First-principles data

Calculations on the (101) surface of YbNi2Ge2 (I4/mmm) (ending in Yb over Ni) with r²SCAN yield an E_vac − EF of 2.58 eV.